Calculated properties

crystal, symmetry, case, functional, remark, result
ordered ZrBr₀.₅Cl₂.₅, Amm2, "substitutional tellurium impurity at the bromine site (Te_Br), 1/4 substitution", PET-OMat-S (machine-learned potential), doubtful: it includes the strain energy of another functional's geometry, substitutional energy 1.04 eV
ordered In₀.₁₂₅Ga₀.₈₇₅P₀.₇₅Sb₀.₂₅, Pm, "neutral phosphorus-site vacancy (V_P) (site 3 of 6), 32 atoms per supercell", r2SCAN, -, theoretical ε(lowest unoccupied) − ε(highest occupied) 0.000 eV
Co2AlGe2, P-3m1, "(0001) surface, 4.7 Å film", PBEsol+DMFT, -, max. long-lived d moment (PM state) 0.166 μ_B; largest equal-time local magnetic moment of any d shell 1.385 μ_B; quasi-particle mass in units of the bare band mass 1.337
Li5AgCu, Imm2, -, r2SCAN, -, cell volume per atom 15.8 Å³ per atom
Ir3RhCo4, R3m, -, r2SCAN, -, enthalpy of formation 0.06 eV per atom
Ge2Si, P2/m, "(001) surface, 9.7 Å film, hydrogen-capped", HSE12s, -, conduction band minimum below the vacuum level 3.38 eV
CuFe₂S₃, Pnma, "(010) surface plane, 14.4 Å thick film", r2SCAN, -, surface energy 0.72 J m⁻²
FrRb₄H₅, Immm, -, PBEsol, doubtful, hole effective mass (harmonic mean over directions) 0.724 m₀